DFT results

At the PBEsol level, Rh2Al5 (P63/mmc) (+1% (10-10) biaxial strain) shows an average volume per atom of 15 Å^3/atom.
At the PBE level, Pt2Cu3 (R-3m) (+1% (11-20) biaxial strain) shows a density of states within about 0.2 eV of the Fermi energy of 0.488 states/eV per atom and a strain energy Es of 1.902 meV atom⁻¹.
According to MACE-MPA-0 (machine-learned potential), Hf2Nb2MoC5 (R-3m) has a second-order elastic constant C44 of 205.6 GPa, a polycrystalline Poisson's ratio ν (Hill average) of 0.256, a longitudinal sound speed in the polycrystalline material of 7.339 km s⁻¹, a polycrystalline transverse sound velocity of 4.204 km s⁻¹ and a θD^el of 612.8 K.
According to r2SCAN, HfZr6VN8 (P2/m) has a computed energy band gap of 0.0 eV.
At the LDA level, CuAu-ordered InGaSb2 (-1% (001) biaxial strain) shows an average volume per atom of 30 Å^3/atom.
At the rigid-ion Morse (force field) level, SrCaTiSnO6 (Pmmm) shows an average volume per atom of 12 Å^3/atom.
At the PBEsol level, Zr4CN3 (Pm-3m) (-4.5% biaxial (001) strain at constant perpendicular cell length) shows a density of states within about 0.2 eV of the Fermi energy of 0.263 states/eV per atom and an avg. in-plane stress (+ = tension) of -40.68 GPa.
According to PW91, HfWN2 (P-6) (+2.25% biaxial strain in the (0001) plane) has a density of states within about 0.4 eV of the Fermi energy of 0.165 states/eV per atom.
According to rSCAN, Li2Ga (P-62m) has a computed energy band gap of 0.0 eV.
At the PBEsol level, In3GaAs4 (R3m) shows an average volume per atom of 27 Å^3/atom.
According to LDA, Li2SiO3 (Cmc21) (-1.2% (001) biaxial strain) has a computed energy band gap of 5.4 eV.
According to PBEsol, W2MoGeSi5 (Cm) (remark: doubtful) has a density of states within about 0.2 eV of the Fermi energy of 0.106 states/eV per atom.